DFT results

PBEsol, from the optical spectrum run on monoclinic MoO2 (No. 14), wavelength: 555, thickness: 200 finished: free-carrier plasma frequency ωp = 2.61 eV
r2SCAN, from the optical spectrum run on RbBa3Ca12Nb16O48 (No. 202), wavelength: 633, thickness: 10 finished: free-carrier plasma frequency ωp = 4.05 eV
r2SCAN, from the optical spectrum run on Na5Sb (No. 59) finished: free-carrier plasma frequency ωp = 1.67 eV
r2SCAN, from the optical spectrum run on W2MoO7F2 (No. 5) finished: free-carrier plasma frequency ωp = 4.38 eV
r2SCAN, from the optical spectrum run on Sr6CaBi2F10 (No. 65) finished: free-carrier plasma frequency ωp = 3.48 eV
r2SCAN, from the optical spectrum run on Mg5RhPb (P4/mmm) finished: free-carrier plasma frequency ωp = 4.98 eV
r2SCAN+rVV10, from the optical spectrum run on LuCu (No. 62) finished: free-carrier plasma frequency ωp = 3.64 eV
r2SCAN, from the optical spectrum run on Na3Ba2N (No. 164) finished: free-carrier plasma frequency ωp = 3.45 eV
r2SCAN, from the optical spectrum run on Co3NiSi4 (No. 146) finished: free-carrier plasma frequency ωp = 3.19 eV
r2SCAN, from the optical spectrum run on Ca4Ti2Ta3N9 (No. 10) finished: free-carrier plasma frequency ωp = 3.76 eV
r2SCAN, from the optical spectrum run on Al12W5N13 (No. 119) finished: free-carrier plasma frequency ωp = 1.85 eV
r2SCAN, from the optical spectrum run on Li3Mg3Pd3Si2P (Imm2) finished: free-carrier plasma frequency ωp = 4.56 eV
r2SCAN, from the optical spectrum run on TaCoZn2 (No. 225) finished: free-carrier plasma frequency ωp = 3.10 eV
PBEsol, from the optical spectrum run on Sr2Y6SbSe7 (No. 225), wavelength: 555, thickness: 200 finished: free-carrier plasma frequency ωp = 3.30 eV
r2SCAN, from the optical spectrum run on MgCuSn (No. 187) finished: free-carrier plasma frequency ωp = 4.51 eV
r2SCAN, from the optical spectrum run on Ti2O2N (No. 71) finished: free-carrier plasma frequency ωp = 3.09 eV